Simulation summary

crystal	space group	method	magnetization M [μB/atom]
HfPt2	No. 62	DFT (r2SCAN)	0.00